- C2Ta3 (space group R-3m): rev-vdW-DF2 N(E) within ~0.4 eV of E_F 0.333 states/eV per atom
- ordered SrHf0.5Zr0.5O3 (space group I4/m): MS-B86bl (remark: doubtful: the cell and its end members may not have kept one structure) mixing energy relative to SrHfO3 and SrZrO3 in the I4/mcm structure 0.120 meV atom⁻¹
- MoPt12W2 (space group I4/m): EAM (force field) Voigt–Reuss–Hill shear modulus 41.21 GPa, Hill Young's modulus E_H 116.6 GPa, elastic constant C11 275.2 GPa, elastic constant C12 201.9 GPa, elastic constant C13 210.4 GPa, elastic constant C33 255.3 GPa
- Pd2ZnZr3 (space group P4mm), V_Pd[0] (14-fold site), 24-atom cell, chemical potentials of the pure elements: DFT (PBEsol) E_f 2.2 eV
- Cr5MnRh6 (space group Cmmm), (010)-oriented surface, d_slab = 5.6 Å: DFT (PBEsol) (remark: not the ground state; doubtful) N(E) within ~0.2 eV of E_F 1.507 states/eV per atom, spin polarisation near the Fermi level 21.83 %, maximum atom-resolved spin moment 3.153 μ_B
- ordered In0.25Ga0.5Al0.25Sb (space group Amm2), Sb_In[0], 32-atom cell, chemical potentials of the pure elements: r2SCAN meta-GGA E_f 1.9 eV
- AlCu2Ta (space group P4mm), (110)-oriented surface, d_slab = 9.9 Å: HISS computed band gap 0.0 eV
- ordered In0.75Al0.25P0.5Sb0.5 (space group Cmm2), P_i[0], 32-atom supercell: r2SCAN meta-GGA total magnetic moment per cell 1 μ_B, maximum atom-resolved spin moment 0.180 μ_B
- ordered W1.5Mo0.5C (space group P2/m): SOGGA N(E) within ~0.4 eV of E_F 0.514 states/eV per atom
- langasite-type Ba3Fe3O14Si2Ta, Ta_Fe[0], 46-atom supercell: DD-r2SCANH (remark: not the ground state) computed largest spacing between adjacent energy levels near the Fermi level 1.977 eV, computed highest occupied to lowest unoccupied eigenvalue gap 1.167 eV, total magnetic moment per cell 23 μ_B, maximum atom-resolved spin moment 4.071 μ_B
- ZrTi3Cu2Au6 (space group I4mm): DFT (PBEsol) net spin moment 0.1 μ_B/atom
- AuAg3 (space group Cmcm), (001) surface, 4.7 Å film: EAM (force field) surface energy σ 0.9 J/m²